Computed values

When CF3COOH adsorbed on fluorinated α-Al2O3(0001), with 15.3 bridging F per nm² (coverage 0.73 per nm², intact) is calculated with rev-vdW-DF2//r2SCAN+rVV10 (remark: not checked against measurements), the adsorption energy (negative if bound) is -0.26 eV.
We ran RPA@PBEsol//r2SCAN+rVV10 on adsorbed TMA on clean ruthenium (0001) (coverage 0.99 per nm², intact) (remark: not checked against measurements; counts from the monomer, though the vapour can be largely dimers; at best metastable, as a reacted form is lower in r2SCAN+rVV10) and found that its adsorption energy (negative if bound) is -1.56 eV.